Calculations on [Pt(NH2OH)(OH)(H2O)2]+ in water (square planar, singlet, ligand bound by 1 amine N, protonated at O on N; ligand, in any protonation state: hydroxylamine) with B3LYP-D4/C-PCM with no outer waters yield a bond length from Pt to the ligand's amine N of 2.027 Å, a bond length from Pt to hydroxide of 1.990 Å, a shortest bond length from Pt to water of 2.088 Å and a longest bond length from Pt to water of 2.101 Å.